Computed values

crystal  space group  system  functional  longest Be–X distance (X = first-shell neighbor) [angstrom]  mean transverse normal strain [%]
BeHg2Zn  P21  under uniaxial strain of -1% in the [001] direction  GGA-PBEsol  2.565  0.245
alpha-BeCl2  Ibam  +1.5% uniaxial strain along [001]  r2SCAN+D3(BJ)  2.031  -0.245